| compound | system | method | remark | reactive adsorption energy E_ads vs. gas-phase adsorbate (more negative = stronger binding) [eV] |
|---|---|---|---|---|
| adsorption of AsH3 on Ta-terminated θ-TaN(0001) (bare) | coverage 1.12 per nm², reacted: split into AsH (on Ta) and 2 × H (on Ta), 2 As-H bonds opened | r2SCAN+rVV10 | this method missed its lab check; the surface is metastable, as it has a lower form | -5.97 |
| InMe3 adsorbed on Si(111), with one Cl on each top Si atom | coverage 0.87 per nm², reacted: split into InC2H6Cl (with Cl from the surface, unbound) and CH3 (on Si), 1 In-C bond opened | rev-vdW-DF2//r2SCAN+rVV10 | not checked against measurements; other products may be lower | -1.42 |
| MeOH adsorbed on amorphous InGaZnO4 with 6.9 OH per nm² | coverage 0.86 per nm², reacted: split into CH3O (on Ga) and H (on O), 1 O-H bond opened | ωB97M-V//r2SCAN+rVV10 | not checked against measurements; one small patch, and a learned potential made the glass; the surface is metastable, as it has a lower form; other products may be lower | -1.23 |
| SiH3 adsorbed on Ru(0001)-(2×2)-O with 0.25 ML O in hcp hollows | coverage 0.99 per nm², reacted: split into SiH2 (on O and Ru) and H (on Ru), 1 Si-H bond opened | rev-vdW-DF2 | not checked against measurements; other products may be lower | -3.92 |